Within PBEsol (partly with r2SCAN force constants) + T-matrix and Boltzmann transport, a lead-for-gallium substitution in ZnInGaO₄ (R3m, No. 160) (ordered cell, q = +1, no phonon-electron scattering, n_def = 1e20 cm⁻³, isotropic average) (remark: the same calculation in r2SCAN missed its lab check on dopants that give free carriers; the defect's scattering is probably a little low; the real, disordered material conducts heat much less well; probably a little high, from the phonon mesh) is found to have a decrease in the lattice contribution to the thermal conductivity at 300 K of 24 % and a 300 K thermal resistivity rise due to defects of 14 m K/kW. An O atom (bonded to C, and to Al of the surface; O-C 1.21 Å, O-surface Al 1.87 Å; one of 2 alike) of intact adsorbed W(CO)6 on bare, unpassivated (101̄0) AlN (coverage = 1.08/nm2) was studied in r2SCAN ΔSCF on r2SCAN+rVV10 geometries (remark: its lab check passed, but had no case like this; at best metastable, as a reacted form is lower; a bond of the surface opens), where its O 1s core-level binding energy (CLBE, from the surface's pre-adsorption vacuum level, aligned to one measured peak) equals 538.04 eV. Within BEEF-vdW on rev-vdW-DF2 geometries, an ordered monolayer of the alcohol C18H38O (R-OH → RO* + ½ H2, R = octadecyl) on pristine (110) face of RuAl (areal density 3.99 nm⁻², 1-molecule supercell) (remark: this kind of calculation missed its lab check; r2SCAN+rVV10's magnetism here may be an artefact; such changes were mostly too negative) is found to have a work-function modification Δϕ due to the coating of -1.86 eV. Within RPBE ΔSCF on r2SCAN+rVV10 geometries, a surface Ta atom (bonded to 3 N, and to 2 Cl of the adsorbate; level with the adsorbate-free surface's top heavy atom) beside reacted MoO2Cl2 (split into ClMo (on Ta), 2 × O (on Ta) and Cl (on Ta)) on bare θ-TaN(0001), ending in Ta (coverage = 1.12/nm2) (remark: its lab check passed, but had no case like this; the surface is metastable, as it has a lower form; other products may be lower) is found to have a Ta 4f7/2 core-level shift with respect to the substrate line of -0.35 eV. Within r2SCAN+rVV10, the band of the bend of OH bonded to two Zr (the highest in wavenumber of 3 such; 3 modes per cell) at the reacting site before the step O-H* + MoO2Cl2 → O-MoO2Cl* + HCl on hydroxylated m-ZrO₂(001) with 7.5 bridging OH/nm² (cell area 1.1 nm²) (remark: not checked against measurements) is found to have an IIR per cell (E ⊥ surface) of 5.5 km/mol. Within r2SCAN + one-dimensional multiphonon theory with HSE06 coupling, a nitrogen-for-oxygen substitution complexed with the hydrogen interstitial in bixbyite In₂O₃ (total magnetic moment 1 μB for q = +3 and 0 μB for q = +2, metastable configuration at q = +3) (remark: it has rearranged away from the named sites; one charge is never the lowest (negative U); the pair isn't bound at some charges; one vibration describes it poorly; one charge would lose its carrier to a band; from an extrapolated curve; other routes probably dominate; depends on where the coupling is taken; such values missed their lab check badly, and real capture can be far faster) is found to have a σn(T = 300 K) for direct multiphonon capture of an electron at a defect of charge +3 of 4.8e-16 cm². A carbon-for-oxygen substitution in hexagonal La₂O₃ (total magnetic moment 0 μB for q = +4 and 1 μB for q = +3, metastable configuration at q = +3) was studied in HISS (remark: it has rearranged away from the named sites; one charge is never the lowest (negative U); the host also self-traps holes; such barriers missed their lab check, and real ones can be far lower), where its ΔEb for hole capture, q = +3 (classical, from potential energy curves along the configuration coordinate) equals 0.70 eV and its Marcus barrier for hole capture in charge state +3 equals 0.93 eV. A gold substitutional complexed with a carbon substitutional in Si-I (energetically preferred configuration in each charge state) was studied in DD-r2SCAN, where its lowest eigenvalue of the elastic dipole tensor in charge state 0 (positive for lattice expansion) equals -22.7 eV, its intermediate eigenvalue of the elastic dipole tensor in charge state 0 (positive for lattice expansion) equals -15.1 eV and its highest principal component of the elastic dipole tensor, P_max (charge state 0, positive for expansion of the host) equals -2.6 eV. the elementary step SiCl₂I₂* → SiClI₂* + Cl* at the Si/Ti-terminated (0001) surface of Ti₅Si₃ was studied in RPBE//rev-vdW-DF2 (remark: the program warned about an electronic state; it probably has a faster way to split; only an estimate, as no saddle converged; a reactant or product has no intact minimum), where its transition-state energy referenced to the vapor-phase reactant equals -1.27 eV. Within PBE0-D3(BJ)/SMD//B3LYP-D4, Zr-O bond breaking by H2O in the water-solvated Zr(OH)₃-OZr(OH)₃ cluster model of ZrO₂ (+6 explicit H2O, pure H2O, hydrolysis) (remark: this method missed its lab check; the metal has fewer neighbors than in many solids, so may react far more easily than its film; the metal may hold too few waters; ωB97M-V's barriers on metals are below measured ones; forms with a further bridge, which can be much lower, were left out) is found to have a Gibbs free energy barrier at 25 °C (largest rise from the reactants or any preceding minimum) of 36.4 kJ mol⁻¹ and a log10(k_Eyring/s⁻¹) per bond at 25 °C in pure water of 6.4. interstitial-type F defect near the boundary of non-crystalline Al₂O₃ on non-crystalline InGaZn₄O₇ (interface 1, 0.3 Å into a-Al₂O₃, charge +3: bonded to 2 Al, charge -1: bonded to 1 Al + 1 Zn) was studied in HISS (remark: one site in one model; a metastable level in HSE06; the same calculation in HSE06 missed its lab check), where its (0/-1) charge transition level above the VBM of amorphous InGaZn₄O₇ equals 1.29 eV. A magnesium-for-silicon substitution complexed with the oxygen interstitial in beta-Si₃N₄ (charge -1, spin 1/2, about Cs symmetry, nucleus: N with 2 Si at 1.64 to 1.65 Å and 1 Mg at 1.91 Å, 3.89 Å from the atom with the most spin) was studied in PBEsol on HSE06 geometries, where its ¹⁴N Fermi contact hyperfine constant equals 2.39 MHz, its dipolar hyperfine coupling T of ¹⁴N (A∥ = A_iso + 2T) equals 1.13 MHz, its e²Qq/h (¹⁴N) equals 1.44 MHz and its N↑ − N↓ in the atom's Voronoi cell equals 0.021 electrons. gaseous GeO(OH)2 (name: dihydroxooxogermanium) was studied in G0W0@ωB97X-D3(BJ)//ωB97X-D3(BJ), where its binding energy of occupied level 7, counted from the highest, with levels of like energy grouped equals 17.5 eV. Within DFT-PBEsol, the band of the skeletal bend at Si bonded to three C and O (mixed with the antisymmetric Ga-O stretch of O bonded to two Ga and Si; skeletal bend at N bonded to two C and two Ga; one mode per cell) at the reacting site after the step SiMe3(NMe2) → SiMe3* + NMe2* on bare β-Ga2O3(010) (1.4 nm² cell) (remark: not checked against measurements; the product may have lower forms) is found to have an IIR per cell (E ⊥ surface) of 0.0 km/mol. Within LAK on r2SCAN geometries, an In atom (bonded to 6 O; 3.09 Å from the defect) at interstitial H (charge -1; as H on metal; nearest metals In at 1.8 Å, In at 1.9 Å, In at 3.0 Å, In at 3.1 Å and In at 3.1 Å) in non-crystalline In-Ga oxide of metal composition In:Ga = 3:1 (remark: such values missed their lab check, which had only other elements; a learned potential made the glass; usually not the lowest form at this charge) is found to have a ¹¹⁵In C_Q of 303 MHz. Within DD-PBE0 on HSE06 geometries, a nitrogen-for-oxygen substitution in ZrSiO₄ (I4₁/amd, No. 141) (charge +2, spin 1/2, about C1 symmetry, nucleus: Zr with 8 O at 2.04 to 2.53 Å, 3.43 Å from the atom with the most spin) (remark: a lower, rearranged state exists; the isotropic part is numerically unsure by about 3 MHz; the isotropic part lacks core polarization) is found to have a ⁹¹Zr Fermi contact term A_iso of -3.51 MHz. The reaction P-O + CH3OH → P-OCH3 + H-O of one molecule with one P-O bond in amorphous phosphosilicate with a 1:8 phosphorus-to-silicon atom ratio (represented by Si₃₂P₄O₇₄) (one representative site, d(P–O) = 1.58 Å, ∠P–O–P = 132°, attacked P bound to 4 O, leaving O to 2 P) was studied in rev-vdW-DF2 on r2SCAN+rVV10 geometries (remark: the same calculation in r2SCAN+rVV10 missed its lab check on reaction energies; the glass is a bond-switching model), where its energy of reaction from the separated gas molecule and glass, negative when energetically favored equals 0.11 eV. Within DFT (r2SCAN), a cadmium-for-indium substitution complexed with phosphorus on the indium site in cubic InP (F4̄3m, No. 216) (charge -1, C1 symmetry, atom: the defect's P, with 3 P as neighbours) is found to have an Einstein frequency along the stiffest axis (all other atoms fixed) of 326 1/cm, a middle principal Einstein frequency of the atom with the rest of the lattice held fixed of 310 1/cm and an Einstein wavenumber along the softest principal axis (all other atoms fixed) of 226 1/cm. Within r2SCAN ΔSCF on HSE06 geometries, a Hf atom (bonded to 6 O at 2.04 to 2.24 Å and 1 Hf at 3.73 Å; 2.1 Å from the defect's centre; 6.0 Å into the amorphous HfO2 from the other interface) at an O vacancy (charge 0; 4.4 Å into the amorphous HfO2 from the interface) in a stack of a-HfO₂/a-In₃GaZn₂O₈ stack (remark: atoms' shifts narrowly missed their lab check; one small model of the interface; the frozen core made Hf's shifts 21% too large in test molecules) is found to have a Hf 4f core-level shift relative to the same atom in the defect-free structure of -0.52 eV. Within rev-vdW-DF2, an In₂SSe bilayer of GaSe-type layers in AbbA BaaB stacking, the lower layer Se-In-In-S and the upper S-In-In-Se from the bottom (bottom-up stacking notation, uppercase anions) (remark: not checked against measurements) is found to have a valence band edge referenced to the upper vacuum level of -5.987 eV and a CBM vs. vacuum (top surface) of -4.823 eV. Within harmonic transition-state theory on r2SCAN+rVV10//rev-vdW-DF2, the reaction MoH2(Cp)* → MoH(Cp)* + H* on Mo/Si-terminated tetragonal MoSi2(110) (remark: the same calculation in rev-vdW-DF2 missed its lab check on barriers) is found to have a log10 of the forward rate coefficient in s⁻¹ at 200 °C of 9.6, a log10 of the forward rate coefficient in s⁻¹ at 300 °C of 10.3, a log10 of the forward rate coefficient in s⁻¹ at 400 °C of 10.7 and a log10 of the reverse rate constant in s⁻¹ at 300 °C, per site at unit coverages of 8.5. The etch step (*Ge)SiCl3 + Cl(g) → *Ge• + SiCl4(g) (Cl• breaking the last Si-Ge back bond, from the Si side; once the site has reacted with 2 Cl2) on (100)-(2×1) Si₀.₅Ge₀.₅ with one Cl on each dimer atom (at a site where one Si atom starts bonded to Cl at 2.07, Cl at 2.07, Cl at 2.09, Cl at 2.68, Ge at 2.55 Å, 1.22 nm² cell) was studied in HSE06-D3(BJ)//r2SCAN+rVV10 (remark: not checked against measurements; includes the strain of a crowded layer; one random arrangement of the alloy; without the halogen atom's spin-orbit coupling), where its reactant adsorption energy before reaction (negative means binding) equals -0.31 eV. Within HSE06 on r2SCAN geometries, Mo interstitial in a-Y₂Si₂O₇ (net charge +2, Fermi energy at midgap, cell average over ground-state sites) (remark: not checked against measurements; a learned potential made the glass) is found to have a solution energy relative to a free Mo atom of -3.51 eV. Within LAK on r2SCAN geometries, hexagonal ZnO (P63mc) in which Tl substitutes for 1.39% of the Zn (dopant concentration 5.9×10²⁰ cm⁻³) (regularly spaced neutral dopants, constrained to the pristine r2SCAN cell, no SO coupling) (remark: not checked against measurements; its carriers are neither clearly free nor bound) is found to have a calculated mean in-gap impurity-band position ⟨EIB⟩ − E_VBM (majority spin) of 1.38 eV, a calculated in-gap impurity band minimum above the VBM (majority spin) of 1.03 eV, a calculated upper limit of the majority-spin band of impurity gap states above the valence-band maximum (VBM) of 1.47 eV, an occupancy of the majority-spin in-gap impurity band of 93 %, a Tl site-projected character of the majority-spin impurity band (IB) within the bandgap of 30 % and a contribution of the atoms neighboring Tl to the majority-spin in-gap impurity band of 41 %.